First-principles data

With HSE06, we obtain for a Li-on-C substitution (Li_C) in 3C-SiC a closest lithium–carbon distance, charge state +3 of 1.93 angstrom, a Li displacement from the ideal lattice site, charge state +3 of 1.74 angstrom, a closest lithium–carbon distance, charge state +2 of 1.94 angstrom, a Li displacement from the ideal lattice site, charge state +2 of 1.69 angstrom, a closest lithium–carbon distance, charge state +1 of 1.90 angstrom and a Li displacement from the ideal lattice site, charge state +1 of 1.75 angstrom.

With DD-RSH-CAM, we obtain for interstitial Li in C [Fd-3m] (remark: this charge state isn't settled) a closest lithium–carbon distance, charge state -1 of 1.61 angstrom.